Calculated properties

hexagonal Re in P63/mmc, Ir dissolved by r2SCAN (remark: this method missed its lab check on differences between solutes) => equilibrium Ea for diffusion via vacancies, from the ground-state site 5.67 eV
W in Pm-3n, dissolved Ir by optB86b-vdW on r2SCAN geometries (remark: the same calculation in r2SCAN missed its lab check on differences between solutes) => equilibrium Ea for diffusion via vacancies, from the ground-state site 6.62 eV
cubic Ag in Fm-3m, K dissolved by RPBE on r2SCAN geometries (remark: the same calculation in r2SCAN missed its lab check on differences between solutes) => equilibrium Ea for diffusion via vacancies, from the ground-state site 0.80 eV
Os in P63/mmc, dissolved K by PBEsol on r2SCAN geometries (remark: the same calculation in r2SCAN missed its lab check on differences between solutes) => equilibrium Ea for diffusion via vacancies, from the ground-state site 5.22 eV
Mo in Im-3m, dissolved La by optB86b-vdW on r2SCAN geometries (remark: the same calculation in r2SCAN missed its lab check on differences between solutes) => equilibrium Ea for diffusion via vacancies, from the ground-state site 3.75 eV